formula, space group, method, result, observed
orthorhombic boron monoselenide, "Cmc21, No. 36", r2SCAN+rVV10, mass per unit volume 4.49 g cm⁻³; signed distance to the hull of all other phases (positive above) -54 meV per atom; cohesive energy Ec 4.74 eV atom⁻¹, -
BaLaPdPt, Pmmn, r2SCAN+rVV10, mass per unit volume 8.78 g cm⁻³; signed distance to the hull of all other phases (positive above) 14 meV per atom; cohesive energy Ec 5.14 eV atom⁻¹; DOS at the Fermi level 0.65 per eV per atom, -
orthorhombic KV2O5, "Pmmn, No. 59", GGA-PBEsol, mass per unit volume 3.23 g cm⁻³; signed distance to the hull of all other phases (positive above) -7 meV per atom, -
TaNbAuC, R-3m, r²SCAN, mass per unit volume 13.39 g cm⁻³; signed distance to the hull of all other phases (positive above) 27 meV per atom; cohesive energy Ec 6.83 eV atom⁻¹; DOS at the Fermi level 0.38 per eV per atom, -
triclinic Ca2NiV2O9, "P-1, No. 2", r2SCAN+U, mass per unit volume 3.59 g cm⁻³; signed distance to the hull of all other phases (positive above) 84 meV per atom, -
CsScTe2, I4/mcm, r2SCAN+rVV10, mass per unit volume 4.53 g cm⁻³; signed distance to the hull of all other phases (positive above) 117 meV per atom; cohesive energy Ec 3.87 eV atom⁻¹, -
tetragonal VSn3, "P42/mnm, No. 136", r²SCAN, mass per unit volume 7.14 g cm⁻³; DOS at the Fermi level 0.608 per eV per atom, -
rhombohedral Li3YPt2In2, "R3m, No. 160", r²SCAN, mass per unit volume 8.45 g cm⁻³; signed distance to the hull of all other phases (positive above) 34 meV per atom; cohesive energy Ec 3.85 eV atom⁻¹; DOS at the Fermi level 0.40 per eV per atom, -
hexagonal ZnAl12, "P63/m, No. 176", r²SCAN, mass per unit volume 3.13 g cm⁻³; signed distance to the hull of all other phases (positive above) 31 meV per atom; cohesive energy Ec 3.40 eV atom⁻¹; DOS at the Fermi level 0.34 per eV per atom, -
orthorhombic K2Ir3Ge2As, "Cmcm, No. 63", r²SCAN, mass per unit volume 8.03 g cm⁻³; cohesive energy Ec 4.62 eV atom⁻¹; DOS at the Fermi level 0.169 per eV per atom, -
trigonal W(AsO3)(AsO4), "P-3, No. 147", r2SCAN+U, mass per unit volume 5.04 g cm⁻³, -
rhombohedral CsGaAl2As2Te2, "R3m, No. 160", HSE06+D3, mass per unit volume 4.82 g cm⁻³; signed distance to the hull of all other phases (positive above) 270 meV per atom, -
RbPt2IrSe6, P63/mcm, r2SCAN+rVV10, mass per unit volume 6.62 g cm⁻³; signed distance to the hull of all other phases (positive above) 0 meV per atom; cohesive energy Ec 4.28 eV atom⁻¹, -
NiRhAl2, P4/mmm, r2SCAN+rVV10, mass per unit volume 7.20 g cm⁻³; signed distance to the hull of all other phases (positive above) 25 meV per atom; cohesive energy Ec 5.44 eV atom⁻¹; DOS at the Fermi level 0.39 per eV per atom, -
trigonal Sc2Bi2N, "P-3m1, No. 164", r²SCAN, mass per unit volume 7.82 g cm⁻³; cohesive energy Ec 4.56 eV atom⁻¹; DOS at the Fermi level 0.296 per eV per atom, -
rhombohedral CeThO4, "R-3m, No. 166", GGA-PBEsol, mass per unit volume 8.79 g cm⁻³; signed distance to the hull of all other phases (positive above) 8 meV per atom, -
hexagonal CsTi8Ta8C8P4Se8, "P-6m2, No. 187", r²SCAN, mass per unit volume 7.06 g cm⁻³; signed distance to the hull of all other phases (positive above) 57 meV per atom; cohesive energy Ec 6.36 eV atom⁻¹; DOS at the Fermi level 0.36 per eV per atom, -
monoclinic Ti3S4, "C2/m, No. 12", r²SCAN, mass per unit volume 3.75 g cm⁻³; signed distance to the hull of all other phases (positive above) 35 meV per atom; cohesive energy Ec 5.32 eV atom⁻¹; DOS at the Fermi level 0.54 per eV per atom, "density = 3.798 g/cm³ (monoclinic superstructure of NiAs type, powder, pycnometry)"
Pt2Ti13N12, P-3m1, r²SCAN, mass per unit volume 7.13 g cm⁻³; signed distance to the hull of all other phases (positive above) 30 meV per atom; cohesive energy Ec 6.61 eV atom⁻¹; DOS at the Fermi level 0.45 per eV per atom, -
hexagonal CrPdP, "P-62m, No. 189", GGA-PBEsol, mass per unit volume 7.73 g cm⁻³; signed distance to the hull of all other phases (positive above) 176 meV per atom; DOS at the Fermi level 0.37 per eV per atom, -
Rb3Mg2BrCl6, P4/mmm, r2SCAN+rVV10, mass per unit volume 3.00 g cm⁻³; signed distance to the hull of all other phases (positive above) 29 meV per atom; cohesive energy Ec 3.50 eV atom⁻¹, -
Zr6O11, Pmm2, r²SCAN, mass per unit volume 5.95 g cm⁻³; signed distance to the hull of all other phases (positive above) 82 meV per atom; cohesive energy Ec 7.41 eV atom⁻¹, -
MgZn4Se5, I-4m2, r2SCAN+rVV10, mass per unit volume 4.89 g cm⁻³; signed distance to the hull of all other phases (positive above) 13 meV per atom; cohesive energy Ec 3.15 eV atom⁻¹, -
orthorhombic Nb11FeSi24, "C222, No. 21", r²SCAN, mass per unit volume 5.63 g cm⁻³; signed distance to the hull of all other phases (positive above) 43 meV per atom; cohesive energy Ec 5.68 eV atom⁻¹; DOS at the Fermi level 0.32 per eV per atom, -